Computed values

| Crystal | Symmetry | System | Method | Remark | Result |
|---|---|---|---|---|---|
| Cd7Se6Te | R3m | - | r²SCAN | - | lattice parameter along the a axis 4.381 Å; unit-cell parameter c 75.08 Å |
| Pd$_{3}$In(0001) | P6$_{3}$/mmc | 9.1 Å thin film | HSE12 | - | work function φ 4.74 eV |
| La6NiSn2 | Fm-3m | (111) surface, 5.9 Å film | r²SCAN | - | surface energy σ 0.65 J/m² |
| ScTiIr(10$\bar{1}$0) | P$\bar{6}$2m | 3.8 Å thin film | PBEsol+DMFT | - | largest paramagnetic-state d-shell local moment at long times 0.447 Bohr magnetons; largest instantaneous d-shell magnetic moment 1.668 Bohr magnetons; QP mass enhancement 1.264 |
| CdSn4Te5 | I4 | (110) surface, 13.9 Å film | HSE06 | - | ionization energy 4.51 eV |
| Hg$_{7}$SeTe$_{6}$ | Cm | neutral Va$_\text{Hg}$ (site 3 of 7), 42-atom supercell, referenced to the pure elements | vdW-DF3-opt2 | doubtful: it includes the strain energy of another functional's geometry | formation energy 1.11 eV |
| Zr$_{2}$Ni$_{4}$GaSb | P$\bar{3}$m1 | - | r²SCAN | - | enthalpy of formation -0.60 eV/atom |
| ZrBrCl | R3m | nanosheet, 4 ML | r²SCAN+D3(BJ) | doubtful | ionization energy 4.20 eV |
| La$_{3}$NPSb | P2$_{1}$/m | - | PBEsol | - | softest optical mode frequency at q = 0 (negative if unstable) 46.81 cm⁻¹ |
| MgSc$_{2}$Co | P4/mmm | - | r²SCAN | - | max. atomic spin moment m$_{s}$ 1.435 Bohr magnetons |
| Pd$_{5}$Se$_{2}$(001) | C2/c | 10.9 Å thin film | r²SCAN+SOC | - | N(E) within ~0.2 eV of E$_{F}$ 0.429 states/eV per atom |
| HfPd$_{2}$In | P4/mmm | - | HISS | - | N(E) within ~0.4 eV of E$_{F}$ 0.335 states/eV per atom |
| Nb$_{4}$InGaC$_{2}$ | P$\bar{6}$m2 | neutral Nb$_\text{i}$, 32-atom supercell, referenced to the pure elements | HSE06 | doubtful: it includes the strain energy of another functional's geometry | formation energy 1.84 eV |
| Ni$_{3}$Cu$_{7}$(100) | C2/m | 12.4 Å thin film | HSE06 | - | work function φ 4.22 eV |
| Ti$_{2}$Co$_{3}$Si(10$\bar{1}$0) | P6$_{3}$/mmc | 12.4 Å thin film | PBEsol | - | N(E) within ~0.2 eV of E$_{F}$ 1.063 states/eV per atom |
| Cd$_{2}$HgSeTe$_{2}$(010) | Cmc2$_{1}$ | 7.8 Å thin film | HSE06 | - | average nearest-neighbor distance 2.668 Å; distance between the top and bottom atomic planes of the slab 5.861 Å; shortest interatomic distance 2.538 Å |